First-principles data

Calculations on YLi₃S₃ [R3̄, rhombohedral] with hybrid DFT (HSE06) yield a birefringence at 193 nm on HSE06's bands of 0.089 and a refractive index at 193 nm on HSE06's bands of 2.35.
Calculations on magnesium zirconate (MgZrO₃) [R3c, rhombohedral] with hybrid DFT (HSE06) yield a birefringence at 193 nm on HSE06's bands of 0.112 and a refractive index at 193 nm on HSE06's bands of 2.57.